Crystal, Symmetry, System, Method, Remark, Defect formation energy [eV]
Sn3Ge3Si10, "Cm, monoclinic", "point defect Va_Sn[0] (next to 3 Ge and 1 Sn), 32-atom cell, from the pure elements", HSE06, doubtful: it includes the strain energy of another functional's geometry, 2.57
Al2Ga4As3Sb3, "P3m1, trigonal", "point defect Va_Al[0] (next to 3 As and 1 Sb), 36-atom cell, from the pure elements", r2SCAN+rVV10, doubtful: it includes the strain energy of another functional's geometry, 3.63
SrCuInS3, Cmcm, "neutral In-on-Sr antisite, 36-atom cell, from the pure elements", AM05, doubtful: it includes the strain energy of another functional's geometry, 3.95
Zr5HfC5, "P-1, triclinic", "point defect Va_C[0] (site 2 of 3), 33-atom cell, from the pure elements", PBEsol, -, 1.27
ZnIrLa, "Pnma, orthorhombic", "point defect Va_La[0], 24-atom cell, from the pure elements", SevenNet-l3i5 (machine-learned potential), -, 3.13
TaTi3C2N2, "R-3m, rhombohedral", "point defect Va_Ti[0] (next to 6 N), 32-atom cell, from the pure elements", mBEEF, doubtful: it includes the strain energy of another functional's geometry, 3.45
GaInSe3, "C2/m, monoclinic", "point defect Va_Se[0] (2-fold site), 30-atom cell, from the pure elements", LDA, doubtful: it includes the strain energy of another functional's geometry, 2.17
MnK4Br6, "R-3c, rhombohedral", "point defect Mn_Br[0], 44-atom cell, from the pure elements", HSE06, -, 5.98
Zn7S6Se, "R3m, rhombohedral", "point defect Va_S[0] (site 3 of 6), 42-atom cell, from the pure elements", PBEsol, -, 3.75
Fe6ZrGe6, "P6/mmm, hexagonal", "point defect Fe_Ge[0] (site 2 of 3), 39-atom cell, from the pure elements", optPBE-vdW, not the ground state; doubtful: it includes the strain energy of another functional's geometry, 0.51
Ti3Pt2NiSi3, Imm2, "neutral Pt vacancy, 36-atom cell, from the pure elements", MACE-MPA-0 (machine-learned potential), -, 2.89
Sn5Cd4GeO16, "P-1, triclinic", "point defect Va_O[0] (site 7 of 8), 26-atom cell, from the pure elements", r2SCAN, -, 4.54
Al3InAg12, "P4/mmm, tetragonal", "point defect Va_Ag[0] (site 4 of 5), 32-atom cell, from the pure elements", PBEsol, -, 0.79
VRu2Zn, Fm-3m, "neutral Zn-on-V antisite, 32-atom cell, from the pure elements", N12, doubtful: it includes the strain energy of another functional's geometry, 1.14
Pb2GeBr6, P-31m, "neutral Pb vacancy, 27-atom cell, from the pure elements", r2SCAN+rVV10, doubtful, 3.29
AuBaSb, "P63/mmc, hexagonal", "point defect Au_Sb[0], 24-atom cell, from the pure elements", PET-MAD-S 1.6 (machine-learned potential), -, 1.18
AlGa2In3Sb6, "P2, monoclinic", "point defect Al_Ga[0], 24-atom cell, from the pure elements", TM, doubtful: it includes the strain energy of another functional's geometry, 0.05
InAg2Sr5, "Fmmm, orthorhombic", "point defect Va_Sr[0] (4-fold site), 32-atom cell, from the pure elements", MS-PBEl, doubtful: it includes the strain energy of another functional's geometry, 0.68
AlIn2Sc5, "I4/mmm, tetragonal", "point defect Va_Sc[0] (next to 2 Al, 4 In and 6 Sc), 32-atom cell, from the pure elements", r2SCAN, -, 1.42
IrCoSi4, "P4/mmm, tetragonal", "point defect Si_Co[0], 24-atom cell, from the pure elements", PET-OMat-S (machine-learned potential), -, 2.53
AlIn3Pd4, "P4/mmm, tetragonal", "point defect Pd_In[0] (next to 1 Al, 5 In and 8 Pd), 32-atom cell, from the pure elements", r2SCAN, doubtful, 0.27
HgTi2Br4, "C2/m, monoclinic", "point defect Hg_Ti[0], 28-atom cell, from the pure elements", AM05, doubtful: it includes the strain energy of another functional's geometry, 2.74
Tl3OAt, "P63/mmc, hexagonal", "point defect Va_At[0], 30-atom cell, from the pure elements", r2SCAN+D3(BJ)-ATM, doubtful: it includes the strain energy of another functional's geometry, 2.88
La4InGe, P21/m, "neutral La vacancy (next to 2 Ge and 1 In), 24-atom cell, from the pure elements", vdW-DF2, doubtful: it includes the strain energy of another functional's geometry, -0.04